First-principles data

amorphous InGaZnO4 of low density (5.24 g/cm³), O atom (neighbours Ga at 1.80 Å (which has 3 O), Ga at 1.91 Å (4 O), Zn at 1.96 Å (4 O); 4.36 Å from the defect) at an O vacancy holding one H (charge 0; as H on metal; the missing O was bonded to 2 In and 2 Zn; nearest metals In at 2.0 Å, Zn at 2.2 Å, Zn at 2.2 Å, In at 2.2 Å and Ga at 2.7 Å) by DFT-r2SCAN (remark: not checked against measurements; a learned potential made the glass; it may ionize in a larger cell; this form is never the stable one in HSE06) → isotropic component of the ¹⁷O hyperfine tensor -49.9 MHz, principal ¹⁷O HFCC (smallest in magnitude) -35.3 MHz, oxygen-17 principal hyperfine parameter A of intermediate magnitude -35.5 MHz, largest-magnitude principal value of the ¹⁷O hyperfine tensor -78.9 MHz